DFT results

rVV10 gives PtV₂Te₆ (space group C2/m) a lowest zone-center optical phonon frequency (negative if imaginary) of 49.17 1/cm.